Q: What does DFT (PBEsol) give for diffusion of the substitutional Ti–Rh-vacancy pair along the Σ3 (112)[1-10] STGB of CsCl-type RhAl (remark: not checked against measurements; not relaxed in its magnetic state)?
A: The defect formation energy at the boundary minus that of the same defect in bulk RhAl is -0.90 eV.